Simulation summary

## ordered Rb$_{0.5}$K$_{0.5}$Pd$_{2}$ in F-43m
r2SCAN meta-GGA results
G: 31 GPa
Young's modulus E: 82 GPa

## Cu3Ge in P63/mmc, (10-10) surface, slab: large
r2SCAN meta-GGA results
ΔE_H* (r2SCAN): -0.35 eV
ΔE$_{ads}$(CH$_{3}$) at the r²SCAN level: 0.49 eV
r²SCAN adsorption energy difference ΔE_H − ΔE_CH$_{3}$: -0.84 eV